Calculated properties

DFT (PBEsol) predicts that zinc-blende CdS has an energy relative to the P3m1 structure of -0.14 meV/atom.

rSCAN predicts that orthorhombic WVSe4 (space group #35) has a calculated band gap of 0.00 eV.

MGGAC gives tetragonal BaYCo2O5 (space group #123) (no spin) a density of states within about 0.2 eV of the Fermi level of 0.227 states/eV per atom.

DFT (r2SCAN) gives tetragonal CuTlSe2 (space group #115) an elastic constant C44 of 27.07 GPa, a Poisson's ratio (Hill average) of 0.343, a longitudinal speed of sound in a polycrystal of 3.371 km/s, a transverse speed of sound in a polycrystal of 1.649 km/s and an elastic Debye temperature of 186.7 K.

PET-OMat-S (machine-learned potential) predicts that tetragonal Cs3OsO4 (space group #139) (remark: without LO-TO splitting) has a highest zone-center phonon frequency of 781 cm⁻¹.

DFT (r2SCAN) predicts that an isolated sheet of CdBr2 (-1% uniaxial strain in its plane, at right angles to a shortest lattice vector) has a lowest optical phonon at the zone centre (negative if imaginary) of 74.82 cm⁻¹.

DFT (LDA) predicts that trigonal Sn2CdBr6 (space group #162) (remark: doubtful: it includes the strain energy of another functional's geometry) has a formation energy of -1.03 eV per atom.

DFT (r2SCAN) predicts that trigonal ScInPbCl6 (space group #149) (+1.5% uniaxial strain along [0001]) has a calculated smallest direct gap of 3.269 eV.